First-principles data

Formula  Space group  Functional  Result  experiment
BaMn3V4O12  P1  PBE+U  largest local magnetic moment (spin contribution) 4.560 μB  -
zircon-type LuVO4  I41/amd  PBE  unit-cell edge length a 7.093 Å; lattice parameter c 6.256 Å; ρ 6.119 g cm⁻³; mean NN distance 1.810 Å; min. O–1NN distance 1.718 Å; longest O–neighbour distance in the first coordination sphere 1.718 Å  a = 7.024, c = 6.232 Å (zircon type), density 6.266 g/cm³ (zircon-type, single crystal, 296 K, X-ray density, single-crystal X-ray diffraction)